Calculated properties

Calculations on zinc-blende ZnTe (-1.5% biaxial strain in the (001) plane) with mBEEF yield an E_strain of 1.377 meV/atom and a mean in-plane stress σ∥ (positive = tensile) of -0.627 GPa.
Calculations on LaCu2GaGe (space group I4mm) with PBEsol yield a V/N of 17.7 Å^3/atom.
With HSE06, we obtain for NaS3 (space group Imm2) a ΔHf of -0.41 eV per atom.
With r2SCAN, we obtain for NaCdPO4 (space group I-4) (+3% biaxial strain in the (100) plane, other dimensions held) a mean nearest-neighbour (NN) spacing of 1.758 Å, a shortest Na–neighbor distance in the first coordination shell of 2.362 Å and a maximum first-shell bond length around sodium of 2.385 Å.